Ni4Ru3 (I4/mmm) by r2SCAN (remark: the magnetic order is undecided) → max. atomic moment 0.56 μ_B, magnetization 0.00 T, magnitude of the spin polarization at the Fermi level 0.00 %, energy gain of the FM state over the most stable alternative spin configuration -4 meV per magnetic atom
WC-type VN (P-6m2), interstitial B by r2SCAN → B–host binding energy for a single guest atom -2.70 eV, ΔV_rel(B_i) 5.9 Å3, change in total magnetic moment of the cell on adding one B atom 0.00 μ_B